Simulation summary

1. the reaction Rh(CH2CHCHCH2)(Cp)* → Rh(CH2CHCHCH2)* + (Cp)* on Rh(111) precovered with 7.6 CO per nm², 1.57 nm² cell: harmonic transition-state theory on r²SCAN+rVV10//rev-vdW-DF2 (remark: the same calculation in rev-vdW-DF2 missed its lab check on clean surfaces' barriers; an adsorbate's ring lies on the surface, and has nearly left its metal; the slab's lower magnetic state isn't used; may be too fast, as any rise to the separated fragments isn't counted) log10 of the rate constant of the forward reaction in s⁻¹ at 200 °C 11.9, log10 of the rate constant of the forward reaction in s⁻¹ at 300 °C 12.1, log10 of the rate constant of the forward reaction in s⁻¹ at 400 °C 12.2
2. RuCl2(CO)3(ads) → RuCl2(CO)2(ads) + CO(ads) on Zn-covered Ru(0001), initial Zn coverage 15.7 atoms nm⁻², cell cross-section 1.02 nm^2: harmonic transition-state theory on rev-vdW-DF2 (remark: this method missed its lab check on clean surfaces' barriers; it may split as it lands; may be too fast, as any rise to the separated fragments isn't counted) log10 of the rate constant of the forward reaction in s⁻¹ at 200 °C 1.2, log10 of the rate constant of the forward reaction in s⁻¹ at 300 °C 3.3, log10 of the rate constant of the forward reaction in s⁻¹ at 400 °C 4.8
3. Ir(hfac)(CO)* dissociation to Ir(CO)* + hfac* on the (100) facet of iridium, hfac: hexafluoroacetylacetonate: harmonic transition-state theory on optB88-vdW//rev-vdW-DF2 (remark: the same calculation in rev-vdW-DF2 missed its lab check on barriers; a bond is so stretched that an adsorbate may be little more than its pieces; the barrier may be too low, as DFT didn't follow the whole path) log10 of the rate constant of the forward reaction in s⁻¹ at 200 °C 5.7, log10 of the rate constant of the forward reaction in s⁻¹ at 300 °C 6.9, log10 of the rate constant of the forward reaction in s⁻¹ at 400 °C 7.7